## CdInPS [R3m], (11-20) surface, 8.3 Å film
TASK results
ionization potential (IP): 5.9 eV

## Cl₂KTl [Fm3̄m, no. 225]
PET-OMat-S (machine-learned potential) results
heat of formation: -1.6 eV/atom

## BiOSe [I4/mmm, no. 139], As-for-Se substitution (AsSe), substitution level 1/10
AM05 results
remark: doubtful: the moment doesn't fit the electron count, so bands are partly filled on this k-mesh
computed gap between the highest occupied and lowest unoccupied levels: 0.000 eV

## PdRh₂(100) surface [I4/mmm, no. 139], 8.1 Å thick film
BLYP results
remark: doubtful: it includes the strain energy of another functional's geometry
γ_surf: 1.4 J/m^2

## Mg2LaAg [F-43m]
HISS results
density of electronic states g(E) within roughly 0.4 eV on either side of the Fermi level: 0.513 states/eV per atom

## Sn4S3Se2Te3 [P3m1], neutral S-on-Sn antisite (site 1 of 4), 36-atom cell, from the pure elements
HSE06+D3(BJ) results
remark: doubtful: it includes the strain energy of another functional's geometry
E_form: 1.4 eV

## MgCdS2 [R3m], neutral Mg interstitial, 32-atom cell
r2SCAN meta-GGA results
computed widest band gap in the vicinity of the Fermi level: 1.359 eV
computed gap between the highest occupied and lowest unoccupied levels: 0.473 eV

## Ba₃Ge₂O₂Sr₃ [R3̄m, no. 166]
r2SCAN meta-GGA results
modulus of rigidity (Hill average): 33.78 GPa
modulus of elasticity (Hill average): 81.48 GPa
elastic modulus C11: 90.55 GPa
elastic modulus C12: 22.81 GPa
elastic modulus C13: 25.01 GPa
elastic modulus C33: 88.96 GPa